At the r²SCAN level, Br bound to the Ni vacancy in orthorhombic dinickel silicide (space group Pnma) (preferred of the inequivalent Ni sites, Br with 9 Ni and 1 Si nearest neighbours, one Si taken from its own site to occupy an Ni site) (remark: not checked against measurements; the whole cell distorts with the interstitial, so it may depend much on the cell's size; the small cell strains the interstitial, raising its energy; includes the vacancy's move to another kind of site) shows a binding energy of interstitial Br to the vacancy (positive if they attract, without zero-point energy) of 2.98 eV and a binding energy of interstitial Br to the vacancy (positive if they attract, with zero-point energy) of 2.98 eV. At the r²SCAN level, Br bound to the Ni vacancy in cubic trinickel aluminide (space group Pm-3m) (Br with 8 Ni and 4 Al neighbors) (remark: not checked against measurements; run without spin, though r2SCAN would give the crystal moments; the small cell strains the interstitial, raising its energy) shows a binding energy of interstitial Br to the vacancy (positive if they attract, without zero-point energy) of 4.62 eV and a binding energy of interstitial Br to the vacancy (positive if they attract, with zero-point energy) of 4.65 eV. At the r2SCAN+rVV10 on rescaled r2SCAN geometries level, Br bound to the W vacancy in cubic tungsten mononitride (space group Pm-3m) (Br with 3 W and 7 N neighbors, host N shifted to off-lattice positions) (remark: not checked against measurements; the lowest interstitial has a host atom off its site, which may take a high barrier to reach; in the undisturbed crystal it would dissolve less, bind to vacancies much more strongly and perhaps move faster; the small cell strains the interstitial, raising its energy) shows a binding energy of interstitial Br to the vacancy (positive if they attract, without zero-point energy) of 4.72 eV and a binding energy of interstitial Br to the vacancy (positive if they attract, with zero-point energy from r2SCAN) of 4.72 eV. At the RPBE on rescaled r2SCAN geometries level, Br bound to the Si vacancy in hexagonal pentatitanium trisilicide (space group P6_3/mcm) (Br with 9 Ti and 2 Si neighbors) (remark: not checked against measurements) shows a binding energy of interstitial Br to the vacancy (positive if they attract, without zero-point energy) of 1.73 eV and a binding energy of interstitial Br to the vacancy (positive if they attract, with zero-point energy from r2SCAN) of 1.74 eV.